CaSc4Zn5 (P4/mmm), (101) surface, 9.9 Å film
functional: r2SCAN
average nearest-neighbour interatomic distance: 2.846 Å
slab thickness between the outermost nuclei: 9.305 Å
shortest interatomic contact: 2.751 Å

(110) TiAgAl2 surface (P4mm), 6.3 Å slab
functional: r2SCAN
WF: 4.17 eV

Ti4NiC2 (Cmcm), Mn substituting for Ni, 1 in 6
functional: HISS
DOS within ~0.4 eV of E_F: 0.310 states/eV per atom

Sc2CrH6 (Fm-3m), vanadium-for-chromium substitution, 1/4 substitution
functional: AM05
net μ_spin per cell: 1 Bohr magnetons
maximum site-projected spin moment: 0.619 Bohr magnetons

Ti2SnO6 (P-31m), (11-20) surface, 10.0 Å film
functional: PBEsol
EA: 5.23 eV

Tl5Br4I (C2/m), (110) surface, 8.9 Å film
functional: HSE06
theoretical minimum direct band gap: 3.527 eV

Ba2SnTe3 (P-3m1)
functional: PBEsol
second-order elastic constant C13: 29.58 GPa
second-order elastic constant C33: 53.09 GPa
second-order elastic constant C44: 31.35 GPa
Poisson's ratio from the Hill-averaged bulk and shear moduli: 0.277
longitudinal sound velocity v_l (polycrystalline): 3.298 km/s
v_t (polycrystal): 1.833 km/s

MgPt3 (Cmmm), neutral magnesium-on-platinum antisite (next to 4 Mg and 8 Pt), Pt-rich environment, 32 atoms per supercell
functional: MACE-MPA-0 (machine-learned potential)
formation enthalpy: 1.72 eV

Au5CuSn6 (P-31m), (11-20) surface, 3.7 Å film
functional: r2SCAN
average nearest-neighbour interatomic distance: 2.716 Å
slab thickness between the outermost nuclei: 2.703 Å
shortest interatomic contact: 2.658 Å

A15 Nb3Au, neutral gold-site vacancy, periodic cell with 32 atoms
functional: r2SCAN
remark: doubtful: the average over energy may be far from the value at the Fermi level itself, and can even change the other way
DOS within ~0.4 eV of E_F: 1.118 states/eV per atom

TaWSi4 (C2/m)
functional: BLYP
DOS within ~0.4 eV of E_F: 0.251 states/eV per atom

Pd2Au7 (P-31m)
functional: EAM (force field)
second-order elastic constant C44: 28.11 GPa
Poisson's ratio from the Hill-averaged bulk and shear moduli: 0.413
longitudinal sound velocity v_l (polycrystalline): 3.472 km/s
v_t (polycrystal): 1.339 km/s
Debye characteristic temperature from elastic data: 177.7 K

beta-silver gallate, lead-for-gallium substitution, 1/8 substitution
functional: HSE06
remark: doubtful: it includes the strain energy of another functional's geometry
substitution energy E_sub: 3.99 eV

Zn3HgS3Se (Amm2)
functional: HSE06
theoretical bandgap: 2.02 eV

SrPdAl3, (100) thin film, about 13 Å thick, with tin in place of the outermost aluminum
functional: r2SCAN
DOS within ~0.2 eV of E_F: 0.438 states/eV per atom

Mg7PdC4 (Immm), short dopant–dopant distance
functional: MS1
energy of the pair relative to the two isolated defects: -0.448 eV